Computed values

tetragonal ScFe2BP (space group I4mm, #107) / r2SCAN + SOC / iron orbital moment m_orb for S ∥ c 0.050 μ_B / Sc orbital moment for magnetization along the a axis -0.011 μ_B / Fe orbital moment for magnetization along the a axis 0.047 μ_B
tetragonal MnPt6In intermetallic (space group P4/mmm, #123) / r2SCAN + SOC / manganese orbital moment m_orb for S ∥ c 0.029 μ_B / indium orbital moment m_orb for S ∥ c 0.001 μ_B / Mn orbital moment for magnetization along the a axis 0.030 μ_B / In orbital moment for magnetization along the a axis 0.002 μ_B
orthorhombic Cr3MnB4 (chromium manganese boride) (space group Pmm2, #25) / r2SCAN + SOC / Mn orbital magnetic moment (spin quantization axis along [−0.13 0 1]) 0.009 μ_B / Mn orbital magnetic moment (spin quantization axis along [1 0 0.02]) 0.013 μ_B
monoclinic Cr5Mn intermetallic (space group C2/m, #12) / r2SCAN + SOC / Mn orbital magnetic moment (spin quantization axis along [1 0 0.47]) 0.007 μ_B / Mn orbital moment for magnetization along the b axis 0.007 μ_B
trigonal MnPtGeO6 (space group P-31c, #163) / r2SCAN + SOC / manganese orbital moment m_orb for S ∥ c -0.006 μ_B / m_orb(Mn) for M ∥ [1 −1 0] 0.010 μ_B
orthorhombic FeRu3 intermetallic (space group Pmm2, #25) / r2SCAN + SOC / Fe orbital moment for magnetization along the b axis 0.068 μ_B
tetragonal Ta4FeSi (tantalum iron silicide) (space group P4/mcc, #124) / r2SCAN + SOC / Ta orbital moment for magnetization along the a axis 0.011 μ_B
tetragonal MnRhAl2 intermetallic (space group P4/mmm, #123) / r2SCAN + SOC / manganese orbital moment m_orb for S ∥ c 0.022 μ_B / Mn orbital moment for magnetization along the b axis 0.023 μ_B
tetragonal Ti3CoIr2 intermetallic (space group P4/mmm, #123) / r2SCAN + SOC / m_orb(Co) for M ∥ [110] 0.044 μ_B / m_orb(Ir) for M ∥ [110] 0.011 μ_B
orthorhombic CsYMnS3 (cesium yttrium manganese sulfide) (space group Cmcm, #63) / r2SCAN + SOC / Mn orbital magnetic moment (spin quantization axis along [0.10 1 0]) 0.008 μ_B / manganese orbital moment m_orb for S ∥ c 0.005 μ_B
tetragonal VCuAu intermetallic (space group P4/nmm, #129) / r2SCAN + SOC / vanadium orbital moment m_orb for S ∥ c -0.010 μ_B
NiRh3Ir (space group P-1) / r2SCAN + SOC / Ni orbital magnetic moment (spin quantization axis along [0.37 1 −0.14]) 0.050 μ_B / Ir orbital magnetic moment (spin quantization axis along [0.37 1 −0.14]) -0.009 μ_B / Ni orbital magnetic moment (spin quantization axis along [0.53 0.80 1]) 0.056 μ_B / Ir orbital magnetic moment (spin quantization axis along [0.53 0.80 1]) -0.011 μ_B
KVP2S7 (space group C2) / r2SCAN + SOC / V orbital magnetic moment (spin quantization axis along [0.63 0 1]) -0.030 μ_B
monoclinic MgTi2Se4 (magnesium titanium selenide) (space group C2/m, #12) / r2SCAN + SOC / Ti orbital magnetic moment (spin quantization axis along [−0.17 0 1]) -0.023 μ_B
orthorhombic Mn2SnS4 (manganese tin sulfide) (space group Cmmm, #65) / r2SCAN + SOC / Mn orbital moment for magnetization along the b axis 0.006 μ_B / manganese orbital moment m_orb for S ∥ c 0.005 μ_B
monoclinic Li3Mn2ScSe6 (lithium manganese scandium selenide) (space group C2/m, #12) / r2SCAN + SOC / Mn orbital moment for magnetization along the b axis 0.022 μ_B / Sc orbital moment for magnetization along the b axis 0.003 μ_B / Mn orbital magnetic moment (spin quantization axis along [1 0 0.23]) 0.021 μ_B / Sc orbital magnetic moment (spin quantization axis along [1 0 0.23]) 0.002 μ_B